| Compound | System | Theory | Remark | Energy of dissociation at 0 K [eV] |
|---|---|---|---|---|
| reaction WF₄(OH)⁺(g) → WF₃(OH)⁺(g) + F(g) | - | ωB97M-V//ωB97X-D3(BJ) | not checked against measurements | 4.53 |
| reaction NbO₂F⁺(g) → NbO₂⁺(g) + F(g) | - | ωB97M-V//ωB97X-D3(BJ) | not checked against measurements | 3.16 |
| gas-phase dissociation RuMeCl⁺ → RuMe + Cl⁺ | - | ωB97M-V//ωB97X-D3(BJ) | not checked against measurements | 8.46 |
| gas-phase fragmentation of IrOBr⁺ to O⁺ and neutral IrBr | - | ωB97M-V//ωB97X-D3(BJ) | not checked against measurements | 8.77 |
| gas-phase fragmentation of TeOCl₂⁺ to Cl⁺ and neutral TeOCl | - | ωB97M-V//ωB97X-D3(BJ) | not checked against measurements | 5.36 |
| the gas-phase dissociation CrO2(NH2)2⁺ → CrO(NH2)2 + O⁺ | - | ωB97M-V//ωB97X-D3(BJ) | not checked against measurements; unsure, as CCSD(T) disagrees; the double hybrid and the other functionals disagree; spin-contaminated | 8.84 |
| reaction HONO⁺(g) → NO⁺(g) + OH(g) | parent molecule: nitrous acid | ωB97M-V//ωB97X-D3(BJ) | not checked against measurements | 0.59 |
| gas-phase fragmentation of AsH₂I⁺ to I⁺ and neutral AsH₂ | - | ωB97M-V//ωB97X-D3(BJ) | not checked against measurements; the ion may have a lower form | 2.96 |